Formula; Space group; Case; Theory; Remark; Result; experimental value
Ga2CO; P3m1; -; SevenNet-l3i5 (machine-learned potential); -; "stiffness matrix element C44 50.99 GPa; VRH Poisson's ratio 0.323; polycrystalline longitudinal sound velocity 6.148 km/s; polycrystalline shear wave velocity 3.141 km/s; Debye temperature Θ_D from the average sound velocity 447.6 K"; -
MgBr2; R-3m; on the lattice of MgCl2; PBE+D3(BJ); -; "Hill shear modulus 25.15 GPa; Hill-averaged Young's modulus 65.57 GPa; stiffness matrix element C11 100.7 GPa; stiffness matrix element C12 39.59 GPa; stiffness matrix element C13 33.69 GPa"; -
ordered MnSe0.5Te0.5; R3m; -; DFT (PBEsol); "not the ground state; doubtful"; "density of states within about 0.2 eV of the Fermi energy 0.362 states/eV per atom; spin polarization ratio near the Fermi energy -38.28 %"; -
ZrSi; P63/mmc; -; DFT (PBE); doubtful: it includes the strain energy of another functional's geometry; total energy with respect to the Pnma structure 685.8 meV atom⁻¹; -
Sb2S3; R-3m; -0.75% biaxial strain in the (0001) plane; PBE+D3(BJ); -; lowest zone-center optical phonon frequency (negative if imaginary) 56.96 cm-1; -
AlBN2; P3m1; -; rSCAN; -; m_h* (harmonic average over directions) 0.846 mₑ; -
PbZnNi2; Fm-3m; on the lattice of Ni2ZnGe; PET-OMat-S (machine-learned potential); -; bulk modulus B 284 GPa; -
TaAlSr2O6; P4/mmm; +1.5% biaxial strain in the (110) plane, other dimensions held; PET-OMat-S (machine-learned potential); -; "total energy per atom referenced to zero strain 6.553 meV atom⁻¹; mean in-plane stress (negative in compression) 5.445 GPa"; -
SnPbSTe; Pmmn; +1.2% uniaxial strain along [001]; PET-OMat-S (machine-learned potential); -; "total energy per atom referenced to zero strain 0.523 meV atom⁻¹; tension-positive uniaxial stress 0.454 GPa"; -
W3SeO12; Pmm2; -; DFT (PBE); doubtful; m_h* (harmonic average over directions) 1.682 mₑ; -
MoS2; -; atomically thin sheet, +3.6% biaxial strain in its plane; DFT-LDA; -; ionization energy 5.8 eV; -
ordered NiAs0.5Sb0.5; Cm; -; LAK; -; density of states within about 0.4 eV of the Fermi energy 0.424 states/eV per atom; -
Y2Sc5GaN8; C222; -; r2SCAN meta-GGA; -; "crystallographic density D_x 4.998 g/cm^3; ⟨d_NN⟩ 2.258 angstrom; lattice parameter along the a axis 6.515 angstrom; b 9.144 angstrom; unit-cell parameter c 6.518 angstrom; mean distance d_avg of the 6 nearest atoms from the Ga site 2.301 angstrom"; -
TaPt4S10; C2/m; -1% biaxial strain in the (100) plane; PBE+D3(BJ); doubtful; density of states within about 0.4 eV of the Fermi energy 0.260 states/eV per atom; -
MoN; P-62m; on the lattice of TaN; DFT (PBE); -; "⟨d_NN⟩ 2.062 angstrom; average distance from the Mo site to the atoms in its nearest-neighbour shell 2.151 angstrom"; -
beta-Zr; Im-3m; -; DFT (PBEsol); -; "⟨d_NN⟩ 3.044 angstrom; lattice parameter along the a axis 3.514 angstrom; mean distance d_avg of the 8 nearest atoms from the Zr site 3.044 angstrom"; a = 3.61 Å (β, bcc, above 840 C)